DFT results

An O atom (bonded to 3 Ga; to 3 Ga and 1 Zn without the defect; 3.30 Å from the defect) at an O vacancy holding two H (charge 0; as two H on metals; the missing O was bonded to 1 In, 1 Ga and 1 Zn; nearest metals Zn at 2.6 Å, In at 2.6 Å, Ga at 2.7 Å, Zn at 2.9 Å and Zn at 3.2 Å) in a-InGaZnO4 at a low density of 5.53 g/cm³ was studied in LAK on r²SCAN geometries (remark: such values missed their lab check; a learned potential made the glass), where its oxygen-17 quadrupolar coupling C_Q equals 4.15 MHz.